B3LYP-D4/C-PCM with 12 explicit outer waters predicts that [MoOF$_{6}$]2- in aqueous media (pentagonal-bipyramidal geometry, singlet state) has a mean distance from molybdenum to the coordinated fluorine atoms of 1.983 angstrom, an average Mo–O(oxo) bond length of 1.673 angstrom, a number of H-bonds donated by the solute to the outer waters of 0.00 and a number of hydrogen bonds accepted from outer-sphere water molecules of 7.

ωB97M-V//ωB97X-D3(BJ) gives gas-phase fragmentation of the GeClBr$_{3}$⁻ anion to Br⁻ and neutral GeClBr$_{2}$ (remark: not checked against measurements) a ΔE$_{diss}$(0 K) of 2.00 eV.

DFT (LDA) gives antipolar orthorhombic (Pbca) ZrO2 with B on 6.25% of the cation sites and compensating vacancies on 1.56% of the O sites (stress-free, one quasi-random Zr30B2O63 cell) (remark: not checked against measurements) an energy above the polar orthorhombic phase (Pca2_1) of -3.9 meV per formula unit.

r2SCAN+rVV10 gives one CH4 molecule in Si$_{30}$C$_{10}$O$_{55}$H$_{30}$ model of organosilicate glass (SiCOH) with a methyl-to-silicon ratio of 1:3 (saddle point at one cell's diffusion bottleneck, centred 1.16 Å from the closest atom of the pristine glass, with a shortest contact of 2.15 Å (H–H)) (remark: the glass is a bond-switching model) a guest harm. vib. freq. (13th highest, glass fixed) of 190 cm-1 and a guest harm. vib. freq. (14th highest, glass fixed) of 150 cm-1.